| Compound | Space group | System | Method | Remark | Result |
|---|---|---|---|---|---|
| SrLaAsS | R3m | strained +5.4% in shear between [112̄0] and [0001] | r2SCAN+D3(BJ)-ATM | doubtful | static dielectric constant 20 |
| ScIrCoAl | F4̄3m | - | HSE06 | - | computed band gap 0.0 eV |